DFT results

We ran DFT (PBEsol) on vanadium at the Σ5 (310)[001] symmetric tilt grain boundary in bcc molybdenum (1 solute atom per 0.78 nm²) (remark: the same calculation in r2SCAN missed its lab check) and found that its segregation energy from a substitutional site in bulk Mo (negative if bound) (most stable site) is 0.05 eV.